monoclinic indium gallium zinc oxide (No. 10), W substitutional on In, Ga and Zn ordered in rows, charge +2, spin 1/2, on the In site with 6 O at a mean 2.19 Å, about Ci symmetry, nucleus: W with 6 O at 1.92 to 2.04 Å, part of the defect and with the most spin
functional: HSE
remark: transition-metal guests' couplings missed their lab check; sensitive to the k-mesh; much of the isotropic part may be the PAW potential's error; the PAW potential made test molecules' isotropic parts too large; the orbital term is left out, and may be large; the isotropic part lacks core polarization; in a test radical the isotropic part was over 25% off the all-electron value
¹⁸³W hyperfine tensor principal value of smallest magnitude: -53.0 MHz
¹⁸³W A-tensor principal component with the second-largest absolute value: -68.9 MHz
largest-magnitude principal value of the ¹⁸³W hyperfine tensor: -160 MHz

otherwise clean Ge(001)-2×1, reaction SbH* → Sb* + H* (decomposition of an adsorbed fragment; the group's H moves to a surface Ge atom that is two bonds from its site) bridging the two atoms of one dimer (Ge and Ge), 2.56 nm² cell
functional: r2SCAN+rVV10
remark: this method missed its lab check on barriers
activation barrier: 0.75 eV
backward reaction barrier: 0.68 eV

alpha-cristobalite SiO2 (101) surface, single silanol coverage 4.9 /nm², reaction O-VO(OiPr)2* + H2O + H2O → O-VO(OH)(OiPr)* + iPrOH + H2O (co-reactant's ligand exchange; following O-H* + VO(OiPr)3 → O-VO(OiPr)2* + iPrOH; the grafted V is bonded to one O of the surface), 1.63 nm² slab cell
functional: rev-vdW-DF2//r2SCAN+rVV10
remark: not checked against measurements
adsorption energy of both molecules together, before reaction, negative if bound: -1.28 eV
E(separated products) − E(separated reactants): 0.41 eV
E(separated products, best site found) − E(separated reactants): 0.31 eV
energy change from separated reactants to products still adsorbed on the surface: -0.69 eV
desorption energy E_des of both volatile products: 1.10 eV

alpha-aluminum(III) oxide, C substitutional on Al paired with a Ga substitutional on Al, charge +3, C1 symmetry, local vibrational mode: the highest of 3
functional: r²SCAN
remark: its lab check passed, but had no case like this
harmonic wavenumber ν̃: 1412 cm⁻¹
harmonic LVM frequency (defect carbon as ¹³C instead of ¹²C): 1371 cm⁻¹
harmonic wavenumber after ¹⁶O → ¹⁸O isotopic substitution of one oxygen atom 1.29 Å from the defect's carbon: 1401 cm⁻¹

the reaction Si3H8* → SiH3SiHSiH3* + H* on Si-terminated PtSi(011) (axes b < a < c) precovered with 3.8 CH3 per nm², 1.58 nm² cell
functional: r2SCAN+rVV10//rev-vdW-DF2
remark: not checked against measurements
reaction energy with each species adsorbed separately: -1.62 eV

4H-carborundum, Ni interstitial defect, 4H, charge state +1, 1 unpaired electron(s)
functional: GGA-PBEsol
remark: rough, as its electronic state depends on the k-points; sensitive to a small gap between the defect's levels
Ni–Si bond-stretching force constant k (3rd closest Si atom): 5.6 eV/Å²
bond-stretching force constant k between Ni and its 4th closest Si atom: 5.0 eV/Å²
bond-stretching force constant k between Ni and its 5th closest Si atom: 4.6 eV/Å²
bond-stretching force constant k between Ni and its 6th closest Si atom: 4.2 eV/Å²

amorphous 1:4:1 indium-gallium-zinc oxide, O atom (bonded to 1 In and 2 Ga; 3.76 Å from the defect) at an O vacancy (charge +2; the missing O was bonded to 1 In and 2 Ga; nearest metals In at 1.8 Å, Ga at 2.2 Å, Ga at 2.5 Å, In at 3.2 Å and Ga at 3.5 Å)
functional: HSE06 on r2SCAN geometries
remark: such values missed their lab check; a learned potential made the glass; includes a lasting rearrangement of the glass
nuclear quadrupole coupling constant C_Q of ¹⁷O: 6.31 MHz

amorphous 5:1:3 indium-gallium-zinc oxide, O atom (bonded to 1 Ga and 2 Zn; 2.27 Å from the defect) at an O vacancy (charge +2; the missing O was bonded to 1 In and 3 Zn; nearest metals Zn at 2.2 Å, In at 2.2 Å, Zn at 2.3 Å, Zn at 2.3 Å and In at 2.8 Å)
functional: HSE06 on r2SCAN geometries
remark: such values missed their lab check; a learned potential made the glass
nuclear quadrupole coupling constant C_Q of ¹⁷O: 5.67 MHz